Boltzmann equation in PET-OMat, on a structure that the potential relaxed and DFT didn't gives Ba3Nb4O12 (Im-3m) (temperature: 300) (remark: without scattering by electrons or spins; metallic, and in good metals electrons carry most of the heat; the lattice part leaves out scattering by electrons, so may be too high) a lattice thermal conductivity along b at 300 K by the Boltzmann equation in a learned potential of 8.17 W/(m K) and a lattice thermal conductivity along c at 300 K by the Boltzmann equation in a learned potential of 8.17 W/(m K).
Boltzmann equation in PET-OMat, on a structure that the potential relaxed and DFT didn't gives In3CrO6 (R-3) (temperature: 300) (remark: without scattering by spins) a lattice thermal conductivity along b at 300 K by the Boltzmann equation in a learned potential of 11.86 W/(m K) and a lattice thermal conductivity along c at 300 K by the Boltzmann equation in a learned potential of 9.53 W/(m K).
Boltzmann equation in PET-OMat, on a structure that the potential relaxed and DFT didn't gives Na5Co3F12 (P-1) (temperature: 300) (remark: without scattering by spins) a lattice thermal conductivity along b at 300 K by the Boltzmann equation in a learned potential of 1.27 W/(m K) and a lattice thermal conductivity along c at 300 K by the Boltzmann equation in a learned potential of 1.52 W/(m K).
Boltzmann equation in PET-OMat, on a structure that the potential relaxed and DFT didn't predicts that FeTiO3 (P-1) (temperature: 300, grain: 50) (remark: without scattering by spins) has a lattice thermal conductivity along b at 300 K by the Boltzmann equation in a learned potential of 5.36 W/(m K), a lattice thermal conductivity along c at 300 K by the Boltzmann equation in a learned potential of 5.46 W/(m K) and a mean lattice thermal conductivity in grains of 50 nm at 300 K by the Boltzmann equation in a learned potential of 3.92 W/(m K). In experiments on FeTiO3 (ilmenite, R-3), the thermal conductivity is 2.38 W/(m K) (293 K).
Boltzmann equation in PET-MAD, on a structure that the potential relaxed and DFT didn't gives Ti2CSe (P6_3/mmc) (temperature: 300) (remark: without scattering by electrons; metallic, and in good metals electrons carry most of the heat; the lattice part leaves out scattering by electrons, so may be too high) a lattice thermal conductivity along b at 300 K by the Boltzmann equation in a learned potential of 25.99 W/(m K) and a lattice thermal conductivity along c at 300 K by the Boltzmann equation in a learned potential of 20.62 W/(m K).
Boltzmann equation in PET-MAD, on a structure that the potential relaxed and DFT didn't predicts that In2AlBi3 (I-4m2) (temperature: 300) (remark: without scattering by electrons; metallic, and in good metals electrons carry most of the heat; the lattice part leaves out scattering by electrons, so may be too high) has a lattice thermal conductivity along b at 300 K by the Boltzmann equation in a learned potential of 10.05 W/(m K) and a lattice thermal conductivity along c at 300 K by the Boltzmann equation in a learned potential of 8.15 W/(m K).
Boltzmann equation in PET-OMat, on a structure that the potential relaxed and DFT didn't predicts that Sc4Ga2O (Fd-3m) (temperature: 300) (remark: without scattering by electrons or spins; metallic, and in good metals electrons carry most of the heat; the lattice part leaves out scattering by electrons, so may be too high) has a lattice thermal conductivity along b at 300 K by the Boltzmann equation in a learned potential of 1.44 W/(m K) and a lattice thermal conductivity along c at 300 K by the Boltzmann equation in a learned potential of 1.44 W/(m K).
Boltzmann equation in PET-MAD, on a structure that the potential relaxed and DFT didn't gives Cd2Sn2Sb3P (C2) (temperature: 300) (remark: without scattering by electrons) a lattice thermal conductivity along b at 300 K by the Boltzmann equation in a learned potential of 5.23 W/(m K) and a lattice thermal conductivity along c at 300 K by the Boltzmann equation in a learned potential of 4.96 W/(m K).
Boltzmann equation in PET-OMat, on a structure that the potential relaxed and DFT didn't gives Dy2MnPdO6 (P2_1/c) (temperature: 300) (remark: without scattering by spins) a lattice thermal conductivity along b at 300 K by the Boltzmann equation in a learned potential of 2.57 W/(m K) and a lattice thermal conductivity along c at 300 K by the Boltzmann equation in a learned potential of 2.15 W/(m K).
Boltzmann equation in PET-MAD, on a structure that the potential relaxed and DFT didn't predicts that Sc3AsTe3 (I4132) (temperature: 300, grain: 20) (remark: without scattering by electrons) has a lattice thermal conductivity along b at 300 K by the Boltzmann equation in a learned potential of 3.31 W/(m K), a lattice thermal conductivity along c at 300 K by the Boltzmann equation in a learned potential of 3.31 W/(m K) and a mean lattice thermal conductivity in grains of 20 nm at 300 K by the Boltzmann equation in a learned potential of 1.08 W/(m K).
Boltzmann equation in PET-OMat, on a structure that the potential relaxed and DFT didn't gives AgCrO4 (P-1) (temperature: 300) (remark: without scattering by spins) a lattice thermal conductivity along b at 300 K by the Boltzmann equation in a learned potential of 1.41 W/(m K) and a lattice thermal conductivity along c at 300 K by the Boltzmann equation in a learned potential of 1.65 W/(m K).
Boltzmann equation in PET-OMat, on a structure that the potential relaxed and DFT didn't gives LaCrSbO6 (Cc) (temperature: 300) (remark: without scattering by spins) a lattice thermal conductivity along b at 300 K by the Boltzmann equation in a learned potential of 3.29 W/(m K) and a lattice thermal conductivity along c at 300 K by the Boltzmann equation in a learned potential of 2.97 W/(m K).
Boltzmann equation in PET-OMat, on a structure that the potential relaxed and DFT didn't gives CrVMoO7 (P-1) (temperature: 300, grain: 50) (remark: without scattering by spins) a lattice thermal conductivity along b at 300 K by the Boltzmann equation in a learned potential of 2.11 W/(m K), a lattice thermal conductivity along c at 300 K by the Boltzmann equation in a learned potential of 2.83 W/(m K) and a mean lattice thermal conductivity in grains of 50 nm at 300 K by the Boltzmann equation in a learned potential of 2.18 W/(m K).
Boltzmann equation in PET-OMat, on a structure that the potential relaxed and DFT didn't gives Tm2C2Te (C2/c) (temperature: 300) (remark: without scattering by electrons; metallic, and in good metals electrons carry most of the heat; the lattice part leaves out scattering by electrons, so may be too high) a lattice thermal conductivity along b at 300 K by the Boltzmann equation in a learned potential of 1.16 W/(m K) and a lattice thermal conductivity along c at 300 K by the Boltzmann equation in a learned potential of 1.42 W/(m K).
Boltzmann equation in PET-OMat, on a structure that the potential relaxed and DFT didn't gives NdFe3(BO3)4 (R32) (temperature: 300) (remark: without scattering by spins) a lattice thermal conductivity along b at 300 K by the Boltzmann equation in a learned potential of 3.79 W/(m K) and a lattice thermal conductivity along c at 300 K by the Boltzmann equation in a learned potential of 4.81 W/(m K).
Boltzmann equation in PET-OMat, on a structure that the potential relaxed and DFT didn't predicts that BaCr2O4 (Pmmn) (temperature: 300) (remark: without scattering by spins) has a lattice thermal conductivity along b at 300 K by the Boltzmann equation in a learned potential of 5.31 W/(m K) and a lattice thermal conductivity along c at 300 K by the Boltzmann equation in a learned potential of 16.98 W/(m K).
Boltzmann equation in PET-OMat, on a structure that the potential relaxed and DFT didn't gives Sr3ScCrO6 (R-3c) (temperature: 300) (remark: without scattering by spins) a lattice thermal conductivity along b at 300 K by the Boltzmann equation in a learned potential of 4.20 W/(m K) and a lattice thermal conductivity along c at 300 K by the Boltzmann equation in a learned potential of 9.35 W/(m K).
Boltzmann equation in PET-MAD, on a structure that the potential relaxed and DFT didn't predicts that Pb2PtO6 (Pnnm) (temperature: 300) (remark: without scattering by electrons) has a lattice thermal conductivity along b at 300 K by the Boltzmann equation in a learned potential of 5.42 W/(m K) and a lattice thermal conductivity along c at 300 K by the Boltzmann equation in a learned potential of 2.87 W/(m K).
Boltzmann equation in PET-OMat, on a structure that the potential relaxed and DFT didn't gives Ca2Mn3O8 (C2/m) (temperature: 300) (remark: without scattering by spins) a lattice thermal conductivity along b at 300 K by the Boltzmann equation in a learned potential of 15.01 W/(m K) and a lattice thermal conductivity along c at 300 K by the Boltzmann equation in a learned potential of 16.00 W/(m K).
Boltzmann equation in PET-MAD, on a structure that the potential relaxed and DFT didn't predicts that Cd2Sn2Bi3P (C2) (temperature: 300) (remark: without scattering by electrons; metallic, and in good metals electrons carry most of the heat; the lattice part leaves out scattering by electrons, so may be too high) has a lattice thermal conductivity along b at 300 K by the Boltzmann equation in a learned potential of 1.82 W/(m K) and a lattice thermal conductivity along c at 300 K by the Boltzmann equation in a learned potential of 1.58 W/(m K).
Boltzmann equation in PET-OMat, on a structure that the potential relaxed and DFT didn't predicts that MnAs2O6 (P-31m) (temperature: 300) (remark: without scattering by spins) has a lattice thermal conductivity along b at 300 K by the Boltzmann equation in a learned potential of 13.29 W/(m K) and a lattice thermal conductivity along c at 300 K by the Boltzmann equation in a learned potential of 5.45 W/(m K).
Boltzmann equation in PET-OMat, on a structure that the potential relaxed and DFT didn't predicts that MgV4O10 (P-1) (temperature: 300) (remark: without scattering by spins) has a lattice thermal conductivity along b at 300 K by the Boltzmann equation in a learned potential of 6.92 W/(m K) and a lattice thermal conductivity along c at 300 K by the Boltzmann equation in a learned potential of 6.36 W/(m K).
Boltzmann equation in PET-OMat, on a structure that the potential relaxed and DFT didn't predicts that TlAgCdTe3 (Cm) (temperature: 300) (remark: without scattering by electrons) has a lattice thermal conductivity along b at 300 K by the Boltzmann equation in a learned potential of 1.86 W/(m K) and a lattice thermal conductivity along c at 300 K by the Boltzmann equation in a learned potential of 1.67 W/(m K).
Boltzmann equation in PET-OMat, on a structure that the potential relaxed and DFT didn't gives Y3MoO6 (Ia-3) (temperature: 300) (remark: without scattering by spins) a lattice thermal conductivity along b at 300 K by the Boltzmann equation in a learned potential of 14.03 W/(m K) and a lattice thermal conductivity along c at 300 K by the Boltzmann equation in a learned potential of 14.03 W/(m K).